| formula | case | theory | r(Cl–Si) within the adsorbate [angstrom] | r(Si–Si) within the adsorbate [angstrom] |
|---|---|---|---|---|
| Si2Cl6 adsorbed on Si-terminated IrSi(011) (axes b < a < c) precovered with 2.5 CH2CHCH2 per nm² | A = 1.57 nm² | rev-vdW-DF2 | 2.05 | 2.34 |